With rev-vdW-DF2//r2SCAN+rVV10, we obtain for the reaction NH3 → NH2* + H* (dissociative adsorption) on clean α-quartz SiO2(0001) terminated with Si–O–Si bridges (in-plane supercell area of 1.44 nm²) (remark: r2SCAN+rVV10 missed its lab check on barriers; another bond may react more easily; may be largely strain; the saddle may be that of another motion) an Ea as the largest rise from a minimum to a saddle point of 2.22 eV, an energy of the activated complex with the isolated reactants taken as zero of 2.01 eV, a reverse barrier, largest rise from a minimum to a saddle of 0.39 eV and a largest energy rise from any state to any later state along the reaction coordinate of 2.22 eV.